We ran r2SCAN on a (101)-oriented Zn₇BeIn₈Al₈O₃₂ surface [Fmm2, #42] and found that its surface energy is 1.15 J/m2.
We ran r2SCAN on Nb6OsPt [Pm-3] and found that its mean energy of a set of vacancies is 3.41 eV.
We ran r2SCAN on the (100) surface of CrZr3(P2O7)4 [P1] and found that its surface energy is 0.83 J/m2.
We ran r2SCANh on RaMg₇Zn₂₄O₃₂ [P1, #1] and found that its volume is 12.0 Å³/atom.
We ran r2SCAN on NiAuIn₂ [P3̄m1, #164] and found that its energy of formation is -0.22 eV/atom.
When Ca₇Ag₁₆SnTe₁₆ [P3̄m1, #164] is calculated with HSEsol, the volume is 26.6 Å³/atom.
We ran r2SCAN+rVV10 on a neutral zinc monovacancy in Cd₂Zn₂Te₃Se [C2, #5] (Zn-rich) and found that its defect formation energy is 2.76 eV.
We ran r2SCAN on UCo₃ [R3̄m, #166] and found that its net moment is 0.34 μB/atom.
We ran r2SCAN on LiY₃Ga₂ [P3̄m1, #164] and found that its shear modulus is 35 GPa and its Young's modulus is 88 GPa.
When barium metatantalate [Pbam, #55] (ion: Cu, by: interstitial, directions: 1) is calculated with HSE06 (on a learned potential's structures, which DFT didn't relax again where its forces were small, with any size correction from that potential's own relaxations, and in HSE06's lattice), the migration barrier for interstitial Cu along the easiest path, by HSE06 is 0.456 eV.
When CaAlO(BO₃) [Ccc2, #37] is calculated with r2SCAN+rVV10, the bulk modulus is 96 GPa.
When Fe31Pd32Si [I4/mmm] is calculated with r2SCAN, the energy of formation is -0.13 eV/atom.
When Nb3As [P42/n] is calculated with a learned potential, on slabs that it relaxed and DFT didn't, the mean surface energy of the equilibrium shape, from slabs that a learned potential relaxed and DFT didn't is 2.34 J/m², the share of the equilibrium shape on its main form of face, from slabs that a learned potential relaxed and DFT didn't is 35 %, the flatness of the equilibrium shape, from slabs that a learned potential relaxed and DFT didn't is 1, the elongation of the equilibrium shape, from slabs that a learned potential relaxed and DFT didn't is 1.12 and the sphericity of the equilibrium shape, from slabs that a learned potential relaxed and DFT didn't is 0.96.
When CaB₂C₆ [Fmm2, #42] is calculated with HSEsol, the net moment is 0.00 μB/atom.
When La6In2O [Fm-3m] is calculated with r2SCAN, the calculated band gap is 0.00 eV.
We ran HSE06 on zinc metagermanate [C2/c, #15] and found that its calculated band gap is 3.87 eV.
When ordered Sn₀.₁₂₅Ge₀.₈₇₅ [P4̄3m, #215] is calculated with BEEF-vdW, the energy of formation is 0.03 eV/atom.
We ran r2SCAN on Fe3Al4 [I4/mmm] and found that its density is 5.16 g/cm³, its energy above competing phases is 56 meV/atom, its cohesive energy is 4.25 eV/atom and its states at Fermi level is 0.38 per eV per atom.
We ran r2SCAN+rVV10 on Zn₂BeO₃ [Imm2, #44] and found that its density is 5.27 g/cm³, its energy above competing phases is 59 meV/atom and its cohesive energy is 4.67 eV/atom.
When Zr₃SiO₈ [I4̄2m, #121] is calculated with r2SCAN, the depth of the self-trapped hole's level is 1.46 eV, the hole self-trapping energy is 0.49 eV and the depth of the level of a hole self-trapped on O is 1.46 eV.
We ran HSE06+D3 on CdAl4Sb4S [I-4] and found that its net moment is 0.00 μB/atom.
When ThGeO4 [I41/amd] is calculated with the study of doping limits (r2SCAN, against HSE06's band edges), the p-type doping limit above the valence-band top is 1.20 eV.
We ran r2SCAN+rVV10 on Na₂HgPb [Cmcm, #63] and found that its calculated band gap is 0.00 eV.
We ran r2SCAN+rVV10 on Cd₄MnTe₄Se [I4̄, #82] and found that its net moment is 0.00 μB/atom.
When the (114) surface of Y3Pd12Bi [P4/mmm] is calculated with r2SCAN, the work function is 4.13 eV.
When Cu2HgSnTe3Se [Cm] is calculated with r2SCAN+rVV10, the elongation of the equilibrium shape is 1.02, the flatness of the equilibrium shape is 1.08, the mean surface energy of the equilibrium shape is 0.46 J/m², the formation energy of a 5 nm particle is -0.094 eV per atom and the sphericity of the equilibrium shape is 0.96.
We ran r2SCAN on SmCuAl₃ [I4mm, #107] and found that its bulk modulus is 93 GPa.
When the (110) surface of LaCo2Ga5 [Immm] is calculated with r2SCAN, the surface energy is 1.37 J/m2.
When a (100)-oriented Mn₂Ti₃O₈ surface [C2/m, #12] (atoms: as cut) is calculated with HSE06, as a correction to r2SCAN+U+rVV10, the ionisation energy by HSE06 is 3.44 eV and the electron affinity by HSE06 is 0.37 eV.
When Li₂MnW₂O₈ [P1̄, #2] is calculated with r2SCAN+U, the bulk modulus is 110 GPa.
We ran r2SCAN on interstitial N in rock-salt CdS [Fm-3m] and found that its volume that one added N atom takes up is 11.9 Å³ and its change of the cell's net moment with one N atom added is 1 μB.
When Bi₂TeS₂ [R3m, #160] is calculated with r2SCAN+D4, the bulk modulus is 32 GPa.